Compound, Symmetry, Case, Functional, Remark, Result
cubic BAs, F-43m, "Ti interstitial migration, path: the lowest for long-range travel, charge 0", r²SCAN, a doubtful electronic state; not checked against measurements, "activation energy for migration 2.89 eV; migration volume ΔV_m = ∂E_m/∂P 7.4 Å^3; biaxial strain sensitivity of the activation energy for migration, (001) plane, tension positive, signed minimum over orientations -134 meV/%; strain derivative of the migration barrier for biaxial strain in the (001) plane (tensile positive), maximum over orientations -75 meV/%; smallest signed change in migration barrier per unit tensile strain over all orientations, uniaxial stress along [110] -173 meV/%; largest (most positive) strain coefficient of the migration energy among orientations, under uniaxial tension along [110] 78 meV/%"
CoSi2, Fm-3m, Rh interstitial migration, RPBE on r²SCAN geometries, not checked against measurements, "migration barrier in all three dimensions 2.39 eV; formation energy of the highest transition state for Rh migration, referenced to bulk Rh 1.71 eV"